| crystal | system | functional | remark | outward kinetic energy left to the N once it has escaped (estimated after a recoil of 10.02 eV) [eV] | outward kinetic energy left to the N once it has escaped (estimated after a recoil of 10.57 eV) [eV] | outward kinetic energy left to the N once it has escaped (estimated after a recoil of 11.8 eV) [eV] |
|---|---|---|---|---|---|---|
| bare cubic TaN(100) | recoil ejection of N from the surface, kick 25° from the outward normal at a random open azimuth to the outermost N, which has 5 N-Ta bonds to the surface, 0.77 nm² cell at 0 K | r2SCAN molecular dynamics | not checked against measurements; r2SCAN probably overstates the slab's magnetism | 0.16 | 0.61 | 1.69 |